Computed values

Within HSE06 ΔSCF on r2SCAN+rVV10 geometries, a surface Ta atom (bonded to 6 O, and to O of the adsorbate; 3.7 Å below the adsorbate-free surface's top heavy atom) beside the adsorbed product of the step O-Hf(C5H5)(NMe2)2* + H2O → O-Hf(C5H5)(NMe2)(OH)* + HNMe2 (earlier: HfCp(NMe2)3 binds at O-H and loses NMe2 as HNMe2) on a-Ta2O5 with OH coverage of 4.7 nm⁻² (0.79 nm⁻² coverage) (remark: its lab check passed, but had no case like this; one small patch, and a learned potential made the glass; the surface is metastable, as it has a lower form; the product may have lower forms; less sure for a transition metal in a compound) is found to have a XPS chemical shift of Ta 4f7/2 from the substrate component of -0.11 eV.
Within HSE06 ΔSCF on r2SCAN+rVV10 geometries, a Ta atom (bonded to 5 O, and to O of the surface) of intact adsorbed Ta(OMe)5 on hydroxylated α-cristobalite SiO2(101) (single silanols, 4.9 OH/nm²) (0.61 nm⁻² coverage) (remark: not checked against measurements; less sure for a transition metal in a compound) is found to have a core-level Ta 4f7/2 binding-energy shift (relative to Ta bonded to 5 O in gaseous Ta(OMe)5) of -0.01 eV.
A Ta atom (bonded to 5 F, and to 2 O of the surface) of intact adsorbed TaF5 on amorphous HfO2 with 6.7 OH per nm² (coverage 0.84 per nm²) was studied in HSE06 ΔSCF on r2SCAN+rVV10 geometries (remark: not checked against measurements; one small patch, and a learned potential made the glass; less sure, as electrons probably drifted into a level that the hole pulls down; less sure for a transition metal in a compound), where its Ta 4f7/2 CLS relative to Ta coordinated to 5 F in an isolated TaF5 molecule equals -3.28 eV.
A Ta atom (bonded to 5 F, and to 3 O of the surface) of intact adsorbed TaF5 on clean α-Al2O3(0001) slab (0.73 nm⁻² coverage) was studied in r2SCAN ΔSCF on r2SCAN+rVV10 geometries (remark: not checked against measurements; less sure, as electrons probably drifted into a level that the hole pulls down; less sure for a transition metal in a compound), where its Ta 4f7/2 CLS relative to Ta coordinated to 5 F in an isolated TaF5 molecule equals -2.65 eV and its final-state relaxation contribution to the Ta 4f7/2 chemical shift from tantalum bonded to 5 fluorine atoms in the free TaF5 molecule equals -2.14 eV.
Within r2SCAN ΔSCF on r2SCAN+rVV10 geometries, a Ta atom (in C8H24N4Ta; bonded to 4 N, and to O of the surface) of the adsorbed product of the step O-H* + Ta(NMe2)5 → O-Ta(NMe2)4* + HNMe2 on Ge(100)(2×1) with 0.5 ML OH and 0.5 ML H paired on each dimer, with OH confined to one side of the row (0.78 nm⁻² coverage) (remark: not checked against measurements; the product may have lower forms; less sure for a transition metal in a compound) is found to have a Ta 4f7/2 XPS shift relative to Ta bonded to 5 N in pentakis(dimethylamido)tantalum vapor of -0.19 eV, an initial-state part of the Ta 4f7/2 shift (relative to Ta bonded to 5 N in gaseous Ta(NMe2)5) of 0.84 eV and a final-state (screening) part of the Ta 4f7/2 shift (relative to Ta bonded to 5 N in gaseous Ta(NMe2)5) of -1.03 eV.
Within RPBE ΔSCF on r2SCAN+rVV10 geometries, a Ta atom (in C16H40N4Ta, which has no bond to the surface; bonded to 4 N) of reacted Ta(NtBu)(NEt2)3 (turned into C16H40N4Ta (with H from the slab, with no bond to the surface)) on Ru(0001), with a full layer of H in fcc hollows (coverage 0.63 per nm²) (remark: not checked against measurements; other products may be lower; a charge-transfer final state, so the main line may lie higher; less sure for a transition metal in a compound) is found to have a core-level Ta 4f7/2 binding-energy shift (relative to Ta bonded to 4 N in gaseous Ta(NtBu)(NEt2)3, after adding the adsorbate-free surface's work function) of 0.99 eV.
A Ta atom (in C8H24N4Ta; bonded to 4 N, and to 2 O of the surface) of the adsorbed product of the step O-H* + Ta(NMe2)5 → O-Ta(NMe2)4* + HNMe2 on hydroxylated monoclinic ZrO2(001), with 7.5 bridging OH per nm² (coverage 0.93 per nm²) was studied in HSE06 ΔSCF on r2SCAN+rVV10 geometries (remark: not checked against measurements; the product may have lower forms; less sure for a transition metal in a compound), where its Ta 4f7/2 XPS shift relative to Ta bonded to 5 N in pentakis(dimethylamido)tantalum vapor equals 0.79 eV.
Within r2SCAN ΔSCF on r2SCAN+rVV10 geometries, a Ta atom (bonded to 5 F, and to O of the surface) of intact adsorbed TaF5 on Si(100)(2×1) with 0.5 ML OH and 0.5 ML H paired on each dimer, with OH confined to one side of the row (0.85 nm⁻² coverage) (remark: not checked against measurements; the surface is metastable, as it has a lower form; less sure, as electrons probably drifted into a level that the hole pulls down; less sure for a transition metal in a compound) is found to have a Ta 4f7/2 CLS relative to Ta coordinated to 5 F in an isolated TaF5 molecule of -3.76 eV and a final-state relaxation contribution to the Ta 4f7/2 chemical shift from tantalum bonded to 5 fluorine atoms in the free TaF5 molecule of -2.71 eV.
Within HSE06 ΔSCF on r2SCAN+rVV10 geometries, a Ta atom (bonded to 5 Cl, and to F of the surface) of intact adsorbed TaCl5 on β-Si3N4(0001) with 6.0 F and 6.0 NH per nm² (coverage 0.67 per nm²) (remark: not checked against measurements; less sure, as electrons probably drifted into a level that the hole pulls down; less sure for a transition metal in a compound) is found to have a Ta 4f7/2 CLS relative to Ta coordinated to 5 Cl in an isolated TaCl5 molecule of -1.03 eV.
Within PBEsol ΔSCF on r2SCAN+rVV10 geometries, a surface Ta atom (bonded to 3 N, and to 2 O and C of the adsorbate; 0.1 Å above the adsorbate-free surface's top heavy atom) beside reacted HCOOH (split into CH2O (on Ta) and O (on Ta)) on bare θ-TaN(0001), ending in Ta (coverage 1.12 per nm²) (remark: its lab check passed, but had no case like this; the surface is metastable, as it has a lower form; other products may be lower) is found to have a XPS chemical shift of Ta 4f7/2 from the substrate component of -0.10 eV.
A Ta atom (bonded to 5 F, and to O of the surface) of intact adsorbed TaF5 on 0.25 ML O(fcc)/Ir(111)-(2×2) (0.98 nm⁻² coverage) was studied in RPBE ΔSCF on r2SCAN+rVV10 geometries (remark: not checked against measurements; a bond of the surface opens; less sure for a transition metal in a compound), where its shift in Ta 4f7/2 core ionisation energy (binding energy plus adsorbate-free surface work function) relative to tantalum attached to 5 F in TaF5 gas equals -4.55 eV.